DFT results

| Compound | Space group | Case | Theory | Mean lattice thermal conductivity in r2SCAN with dispersion forces at 300 K [W/(m K)] |
|---|---|---|---|---|
| Na4BeAs2 | No. 166 | temperature: 300 | Boltzmann equation in r²SCAN+rVV10 | 2.35 |